DFT results

Crystal; Space group; System; Theory; Remark; Density of states within about 0.4 eV of the Fermi energy [states/eV per atom]
HfZrTiSe6; P3m1, trigonal; neutral hafnium monovacancy (VHf), calculated in a cell of 36 atoms; PBE+D3(BJ); doubtful: the average over energy may be far from the value at the Fermi level itself, and can even change the other way; 0.418